r²SCAN run on Ni₂Ga₃–4H-SiC (0001) interface finished: interface energy = 2.09 J/m²
a dielectric-dependent hybrid + spin-orbit coupling run on interface of LaScO₃ with Ca₀.₅Pb₀.₅HfO₃, coherently strained to (001)-oriented LaScO₃ (remark: this method failed a lab check: barrier for electrons) finished: electron barrier from the first layer into the second = -0.755 eV
r²SCAN run on Te substituting for Ge at the Al(001)/Ge(001) interface, 1.55×10¹⁴ per cm² (remark: a lone dopant may differ; an idealized interface; this method failed its lab check) finished: shift of the electron barrier (doped less clean) = -0.02 eV
r2SCAN+rVV10 with HSE06 band edges run on monolayer MoSi2N4 on ZrSiTe (remark: this method failed a lab check: a barrier's change between two contacts, against spectra) finished: electron barrier = 1.234 eV, hole barrier = 1.143 eV
r2SCAN+rVV10 with HSE06 band edges run on Ba₄As₂O (001) (I4/mmm)/HfZrO₄ (001) (P2₁) [ferroelectric hafnia (100)] heterointerface finished: valence offset (film less substrate) = 4.00 eV, conduction offset (film less substrate) = -0.59 eV
r2SCAN+rVV10 with HSE06 band edges run on HfS₃ (001) (P2₁/m)/NaYS₂ (0001) (R3̄m) heterointerface finished: valence offset (film less substrate) = -1.28 eV, conduction offset (film less substrate) = -2.53 eV
r2SCAN with HSE06 band edges run on Ta–InGaP₂ (110) interface (remark: this method failed a lab check: a barrier's change between two contacts on one III–V crystal; this method failed a lab check: a barrier's change between two nitrides or other such compounds on Si or Ge) finished: electron barrier = 1.01 eV, hole barrier = 0.72 eV
r2SCAN+rVV10 run on V (110)–Sr₂TiO₄ (001) interface (remark: this method failed a lab check: a work of adhesion's change between two substrates) finished: work of separation = 1.64 J/m², work of adhesion (at most twice the metal's surface energy) = 1.64 J/m², contact angle = 116 degrees